Compound & Symmetry & System & Theory & Maximum host-atom displacement [angstrom] \\
\hline
orthorhombic Ba$_3$Ga$_2$Si$_2$ & Immm, no. 71 & neutral Ar interstitial defect (Ar$_{\mathrm{i}}$), calculated in a cell of 35 atoms & r2SCAN & 0.284 \\
monoclinic CaZn$_3$F$_8$ & Cm, no. 8 & neutral F vacancy (VF) (site 5 of 8), calculated in a cell of 36 atoms & r2SCAN & 1.431 \\
Ba2GaBi5 & I4mm & neutral N interstitial, 32-atom cell & PBEsol & 1.135 \\
triclinic CsMnTe$_2$ & P$\bar{1}$, no. 2 & neutral Li interstitial defect (Li$_{\mathrm{i}}$), calculated in a cell of 32 atoms & r2SCAN & 0.461 \\